Crystal  Space group  Case  Functional  E_form [eV]
ScAgTe₂  P4̄2₁m  neutral v_{Ag} defect, 32-atom supercell, referenced to the pure elements  DFT-PBEsol  0.6
B₃N₂As  P3m1  neutral Nᵢ defect, 48-atom supercell, referenced to the pure elements  PET-OMat-S (machine-learned potential)  2.1